crystal, space group, method, remark, mixing energy relative to Pb3CdS4 and Pb3CdTe4 in the Pmmm structure [meV/atom]
Pb3CdTe2S2, Pmmm, r²SCAN+rVV10+SOC, doubtful: the cell and its end members may not have kept one structure, 112.0
Pb3CdTeS3, Pmmm, r²SCAN, doubtful: the cell and its end members may not have kept one structure, 68.10
Pb3CdTe3S, Pmmm, HSE, doubtful: the cell and its end members may not have kept one structure, 20.32